First-principles data

Calculations on the dissociation of adsorbed SiHF3 into adsorbed SiF3 and H on Ni/Si-terminated NiSi(010) (b < a < c setting) with r2SCAN+rVV10//rev-vdW-DF2 (remark: not checked against measurements) yield an energy change of the surface reaction, each species adsorbed on its own of -0.80 eV.